Computed values

- GaAl2As2P in Cm: PBE B$_0$ 70 GPa
- monoclinic InAlO$_3$ in Cm: SevenNet-0 (machine-learned potential) B$_0$ 96 GPa